crystal; space group; theory; remark; mixing enthalpy with respect to R3m BiSbTe3 and R3m BiSbS3 [meV per atom]
Bi2Sb2Te3S3; #8; PET-OMAD-S (machine-learned potential); doubtful: it includes the strain energy of another functional's geometry; 32.69